Formula  Symmetry  System  Functional  Remark  Result
HfNbRh6  P4/mmm  neutral Hf antisite on the Nb site, calculated in a cell of 32 atoms  HISS  -  average DOS within approximately ±0.4 eV of the Fermi level 0.418 states/eV per atom
Hf2TaGe2  P4/mbm  neutral Ta vacancy, 30-atom supercell, elemental reference states  LAK  doubtful: it includes the strain energy of another functional's geometry  E_f 2.6 eV
SrCuNiP2  I-4m2  -  DFT (LDA)  -  calculated energy band gap 0.0 eV
FeCl4  Cmmm  -  r2SCAN+rVV10  -  highest spin magnetic moment among all atomic sites 3.334 μB
YbCu4Cd  F-43m  neutral Cd antisite on the Yb site, 24-atom supercell, elemental reference states  PET-OMat-S (machine-learned potential)  -  E_f 1.8 eV
CoPt  P4/nmm  (001) facet, 14.4 Å slab  DFT (LDA)  doubtful: it includes the strain energy of another functional's geometry  specific surface energy 2.4 J/m2
CdZrF6  Fm-3m  (001) facet, 4.2 Å slab  DFT-r2SCAN  -  VBM depth below vacuum 9.6 eV
Hf2Cr3Ir  P63/mmc  neutral Ir vacancy, calculated in a cell of 36 atoms  r2SCAN+rVV10  -  average DOS within approximately ±0.4 eV of the Fermi level 0.927 states/eV per atom
Fe7Al4Ge6  Im-3m  substitutional Cu on the Fe site (6-fold site), substituted fraction x = 1/14  DFT-r2SCAN  doubtful  a 7.730 Å; ⟨d_NN⟩ (dopant site, 6-fold coordination) 2.424 Å; ΔV_atom/V_atom 1.360 %
MnNi3  P63/mmc  substitutional Co on the Mn site, substituted fraction x = 1/6  AM05  -  average DOS within approximately ±0.4 eV of the Fermi level 1.218 states/eV per atom; spin polarisation near the Fermi level -11.18 %; total spin moment m_s of the cell 28.75 μB; highest spin magnetic moment among all atomic sites 3.212 μB
La2AlGe2  P4/mbm  neutral Ge vacancy, 30-atom supercell, elemental reference states  DFT-r2SCAN  -  E_f 1.7 eV
Pd2CuSn  P4/mmm  neutral Sn vacancy, 32-atom supercell, elemental reference states  r2SCAN+D3(BJ)  -  E_f 1.8 eV
KCdBiCl6  P312  (11-20) facet, 6.9 Å slab  DFT-r2SCAN  -  conduction band minimum below the vacuum level 3.5 eV
Sc2NiGa  P4/mmm  neutral Ni vacancy, calculated in a cell of 32 atoms  HISS  -  average DOS within approximately ±0.4 eV of the Fermi level 0.386 states/eV per atom
IrRh4  R-3m  (10-11) facet, 9.3 Å slab  DFT-HSE06  -  calculated energy band gap 0.0 eV
La3FeGa3Ge2  P-62m  -  PET-OMat-S (machine-learned potential)  -  wavenumber of the lowest-lying optical phonon at the Brillouin zone centre (negative if imaginary) 69.31 cm^-1